Computed values

1. Cu1 Ir2 Sc3 (Cmmm, no. 65), neutral vacant scandium site (14-fold site), periodic cell with 24 atoms: HSE06 DOS near EF (about ±0.4 eV) 0.403 states/eV per atom
2. ZrPt2S2Se4 (Cm), sheet, 1 layer: LDA (remark: doubtful) electron affinity χ 4.97 eV
3. C1 Co4 Ga2 Mn2, thin film exposing the (101) face, slab thickness of about 8 Å, indexed in the ordered cell, Co atoms nearest the surface replaced with Fe: PBEsol mean NN distance 2.031 Å, vertical distance between the top and bottom atoms 6.723 Å, distance from a substituted site to the nearest host atom in the film 1.878 Å
4. Co4 Ti3 V1 (P4/mmm, no. 123), (1 1 0) surface, 4.1 Å thick layer: r²SCAN (remark: doubtful) work function 4.19 eV
5. Ca3 N6 Y1 Zr2, thin film exposing the (010) face, t_film ≈ 10 Å, surface ∥ parent {11-20}_hex: PBEsol a 5.793 Å, unit cell dimension b 5.906 Å, mean NN distance 2.194 Å, vertical distance between the top and bottom atoms 8.516 Å
6. Cl1 Cs1 O2 (Cmcm, no. 63), (1 0 0) surface, 12.9 Å thick layer: PBEsol+D3 (remark: doubtful: it includes the strain energy of another functional's geometry) E_surf 0.37 J m-2
7. ordered FeGa0.2Al0.8 (P4/mmm, no. 123), (1 1 0) surface, 8.1 Å thick layer: PBEsol net magnetization 0.68 μB/atom
8. Mg2SiO4 (Fd-3m), Sb substituting for Mg, 1 in 16: r²SCAN net magnetic moment of the simulation cell (spin only) 1 μ_B, maximum local spin moment 0.190 μ_B
9. Al4 La2 Pt3 Sn1 (P-4m2, no. 115), gallium incorporated on the tin sublattice, substituted fraction x = 1/4: r²SCAN DOS near EF (about ±0.4 eV) 0.567 states/eV per atom
10. delafossite LaCuO2 (R-3m, no. 166), molybdenum incorporated on the lanthanum sublattice, substituted fraction x = 1/13: r²SCAN net magnetic moment of the simulation cell (spin only) 3.002 μ_B
11. Al1 Cs1 Se2 (C2/c, no. 15), (0 0 1) surface, 5.5 Å thick layer: HSE06 mean NN distance 2.631 Å, extent of the slab's atomic coordinates along the surface normal 3.730 Å, minimum distance between any two atoms 2.208 Å
12. Fe1 H3 Na1 (P6_3/mmc, no. 194), chromium incorporated on the iron sublattice, substituted fraction x = 1/6: HSE06 (remark: doubtful: the cells may differ in a second way, such as a distortion that only some of them made, so their differences needn't come from the stated change) energy of substitution -3.68 eV